DFT results

YAl3N4 (Cm), interstitial Ni / r²SCAN / volume that one added Ni atom takes up 19.2 Å³ / change of the cell's net moment with one Ni atom added 0.00 μB